DFT results

magnesium-doped Hf0.5Zr0.5O2, monoclinic P21/c polymorph, 3.12% cation-site substitution, 1.56% of O sites vacant as compensation (Zr16Hf15MgO63 SQS supercell, one configuration, matched to the polar phase's (111) plane at +2% biaxial strain, own lowest-energy orientation) was studied in r2SCAN+rVV10, where its volume per cation site equals 33.56 Å³ and its mean in-plane stress (positive if tensile) equals -1.8 GPa.
layered hexagonal (held flat) GaN with Sc on 25% of the cation sites (clamped to the wurtzite phase's (0001) plane at -2% biaxial strain, one quasi-random Ga36Sc12N48 cell) was studied in r2SCAN+rVV10, where its volume per cation site equals 22.83 Å³, its c/a ratio equals 1.607 and its mean in-plane stress (positive if tensile) equals -29.4 GPa.
Y-substituted Pbca Hf0.5Zr0.5O2 (antipolar orthorhombic), Y/(all cations) = 6.25%, compensating O vacancy site fraction = 1.56% (Hf15Zr15Y2O63 SQS supercell, one configuration, matched to the polar phase's (111) plane at +3% biaxial strain, own lowest-energy orientation) was studied in r2SCAN+rVV10, where its volume per cation site equals 34.80 Å³ and its mean in-plane stress (positive if tensile) equals 9.7 GPa.
Pca2₁ Hf0.5Zr0.5O2 ((001)-oriented film at -3% epitaxial strain, biaxial, one Hf16Zr16O64 special quasirandom structure, uniform switching through the t-phase) was studied in r2SCAN+rVV10, where its volume per cation site (at the transition state) equals 32.16 Å³ and its theoretical band gap (at the transition state) equals 4.76 eV.